Calculated properties

## oxygen vacancy with incorporated fluorine near the interface between amorphous Al2O3 and the amorphous SiO2 beneath it, at a depth of 0.6 Å in amorphous Al2O3 from interface 1
TASK results
remark: one site in one model; includes a wider rearrangement of the stack; an unsure charge correction; the same calculation in HSE06 missed its lab check
thermodynamic charge-state transition energy (+1/-1) measured from the valence band top of amorphous Al2O3: 4.21 eV